Computed values

crystal; space group; case; theory; result
CaMnSiS4; C2/c, No. 15; -; r2SCAN; "largest atomic moment 4.23 μB; magnetisation 0.00 T; lead of parallel spins over the best other order -12.1 meV per magnetic atom"
Zn2SnSb2I2; P-4m2; -; r2SCAN+rVV10; volume 33.6 Å³/atom
NaHf3Pt3CuSn2Sb2; R3m; temperature: 300; Boltzmann equation in PET-MAD, on a structure that the potential relaxed and DFT didn't; "share of the lattice thermal conductivity that is tunnelling between modes at 300 K by the Boltzmann equation in a learned potential 1.96 %; share of the heat-carrying phonons' scattering that is by four-phonon collisions at 300 K by the Boltzmann equation in a learned potential 5.2 %; free path beyond which half of the heat is carried at 300 K by the Boltzmann equation in a learned potential 29.0 nm; lattice thermal conductivity along a at 300 K by the Boltzmann equation in a learned potential 5.54 W/(m K); lattice thermal conductivity along b at 300 K by the Boltzmann equation in a learned potential 5.54 W/(m K); lattice thermal conductivity along c at 300 K by the Boltzmann equation in a learned potential 2.00 W/(m K)"
L21 Ni2ZnGe; -; -; PBEsol; phonon-limited resistivity at 300 K 17.6 μΩ cm
PbBiTe4 (01-14) surface; P-3m1, No. 164; -; r2SCAN; surface energy 0.27 J/m2
V2SnC MAX phase; P63/mmc; -; r2SCAN; "density 7.14 g/cm³; energy above competing phases 44 meV/atom; cohesive energy 5.44 eV/atom; states at Fermi level 0.56 per eV per atom"
La3BiThO4Te; P4/nmm, No. 129; temperature: 300; HSE06; "lattice thermal conductivity in its best direction at 300 K by the Boltzmann equation in HSE06 7.39 W/(m K); mean lattice thermal conductivity with one isotope of each element at 300 K by the Boltzmann equation in HSE06 5.61 W/(m K); share of the heat-carrying phonons' scattering that is by four-phonon collisions at 300 K by the Boltzmann equation in HSE06 8.6 %; free path beyond which half of the heat is carried at 300 K by the Boltzmann equation in HSE06 19.3 nm; lattice thermal conductivity along a at 300 K by the Boltzmann equation in HSE06 7.39 W/(m K); lattice thermal conductivity along b at 300 K by the Boltzmann equation in HSE06 7.39 W/(m K)"
SrO2; C2/c, No. 15; -; r2SCAN+rVV10; "shear modulus 29 GPa; Young's modulus 77 GPa"
Pb4Sn2TaAsO13; P21, No. 4; temperature: 300; Boltzmann equation in r2SCAN; "mean lattice thermal conductivity at 300 K by the Boltzmann equation in r2SCAN 1.24 W/(m K); lattice thermal conductivity in its worst direction at 300 K by the Boltzmann equation in r2SCAN 1.20 W/(m K); ratio of the best direction's lattice thermal conductivity to the worst's at 300 K by the Boltzmann equation in r2SCAN 1.04; mean width of the phonons, as a share of their frequency, in r2SCAN at 300 K 3.6 %; share of the lattice thermal conductivity that is tunnelling between modes in r2SCAN at 300 K 49 %"
ZnGaON; R3m; -; HSE06 with spin-orbit coupling where it matters, at 300 K; density-of-states mass of the electrons in HSE06 0.22 mₑ
Tl2MgGeSe4; C2/c; -; HSE06; "calculated least direct gap 1.39 eV; calculated band gap with spin-orbit coupling 1.31 eV"
Na6MgAl4CrO12; Pc, No. 7; -; r2SCAN+U; "shear modulus 38 GPa; Young's modulus 98 GPa"